Crystal & Symmetry & Functional & E$_{form}$ [eV/atom] \\
\hline
Pt1 Sn2 & I4/mcm, No. 140 & r2SCAN & -0.3 \\